An O atom (bonded to 1 Ga and 3 Zn; 3.77 Å from the defect) at an O vacancy (charge 0; the missing O was bonded to 4 Zn; nearest metals Zn at 1.6 Å, Zn at 1.7 Å, Zn at 1.9 Å, Zn at 2.4 Å and Zn at 3.1 Å) in amorphous Ga-Zn oxide (Ga:Zn = 1:5) was studied in LAK on r²SCAN geometries (remark: such values missed their lab check; a learned potential made the glass), where its ¹⁷O quadrupolar coupling constant C_Q equals -2.73 MHz.

Within LAK on r²SCAN geometries, an O atom (bonded to 4 In; 3.42 Å from the defect) at interstitial H (charge +1; as a hydroxyl; nearest metals In at 2.6 Å, In at 2.6 Å, In at 2.6 Å, In at 2.7 Å and In at 2.8 Å) in amorphous In2O3 (a-In2O3) (remark: such values missed their lab check; a learned potential made the glass) is found to have a ¹⁷O quadrupolar coupling constant C_Q of 1.17 MHz.

An O atom (bonded to 2 In and 2 Zn; 3.47 Å from the defect) at interstitial H (charge -1; as a hydroxyl; nearest metals Zn at 2.5 Å, Zn at 2.6 Å, Zn at 2.7 Å, In at 2.9 Å and Zn at 3.2 Å) in amorphous indium-zinc oxide (1:1 In:Zn) was studied in r2SCAN meta-GGA (remark: such values missed their lab check; a learned potential made the glass; it may ionize in a larger cell; metals trap two of the electrons, and in HSE06 such forms are almost never as stable as charge +1), where its ¹⁷O quadrupolar coupling constant C_Q equals -1.74 MHz and its EFG asymmetry parameter η equals 0.76.

Within r2SCAN meta-GGA, an O atom (bonded to 1 In and 2 Ga; 2.85 Å from the defect) at an O vacancy (charge +2; the missing O was bonded to 1 In and 2 Ga; nearest metals Ga at 2.6 Å, In at 2.7 Å, In at 2.9 Å, Ga at 2.9 Å and Ga at 3.5 Å) in amorphous In-Ga oxide (In:Ga = 2:1) (remark: such values missed their lab check; a learned potential made the glass; includes a lasting rearrangement of the glass) is found to have a ¹⁷O quadrupolar coupling constant C_Q of 5.83 MHz and an EFG asymmetry parameter η of 0.14.

An O atom (bonded to 1 In, 1 Ga and 2 Zn; 3.96 Å from the defect) at interstitial H (charge -1; as a hydroxyl; nearest metals Ga at 2.6 Å, Ga at 2.7 Å, In at 2.9 Å, Ga at 3.0 Å and Ga at 3.4 Å) in amorphous InGaZnO4 (a-InGaZnO4) was studied in HSE06 on r²SCAN geometries (remark: such values missed their lab check; a learned potential made the glass; metals trap two of the electrons, and in HSE06 such forms are almost never as stable as charge +1; includes a lasting rearrangement of the glass), where its ¹⁷O quadrupolar coupling constant C_Q equals 4.01 MHz.

An O atom (bonded to 1 In and 2 Ga; 3.96 Å from the defect) at interstitial H (charge +1; as a hydroxyl; nearest metals Zn at 2.3 Å, In at 2.4 Å, In at 2.6 Å, In at 2.7 Å and In at 3.5 Å) in amorphous oxide with a metal composition of In:Ga:Zn = 3:2:1 was studied in r2SCAN meta-GGA (remark: such values missed their lab check; a learned potential made the glass), where its ¹⁷O quadrupolar coupling constant C_Q equals 5.30 MHz and its EFG asymmetry parameter η equals 0.67.

Within r2SCAN meta-GGA, an O atom (bonded to 2 In and 2 Ga; to 2 In and 1 Ga without the defect; 3.67 Å from the defect) at interstitial H (charge -1; as H on metal; nearest metals In at 1.8 Å, In at 2.2 Å, In at 2.5 Å, Ga at 3.0 Å and Ga at 3.2 Å) in amorphous In-Ga oxide (In:Ga = 1:1) (remark: such values missed their lab check; a learned potential made the glass; usually not the lowest form at this charge) is found to have a ¹⁷O quadrupolar coupling constant C_Q of 3.06 MHz and an EFG asymmetry parameter η of 0.55.

Within HSE06 on r²SCAN geometries, an O atom (bonded to 2 In and 2 Ga; 2.42 Å from the defect) at an O vacancy holding one H (charge -1; as H on metal; the missing O was bonded to 1 In and 2 Ga; nearest metals Ga at 1.5 Å, In at 1.6 Å, Ga at 2.3 Å, Ga at 3.3 Å and In at 3.4 Å) in amorphous indium-gallium oxide (1:2 In:Ga) (remark: such values missed their lab check; a learned potential made the glass; metals trap two of the electrons, and in HSE06 such forms are almost never as stable as charge +1) is found to have a ¹⁷O quadrupolar coupling constant C_Q of 2.50 MHz.